Simulation summary

When the Fe-Co-In compound FeCoIn (I4mm, no. 107) is calculated with LDA, the ΔEf is 0.14 eV/atom.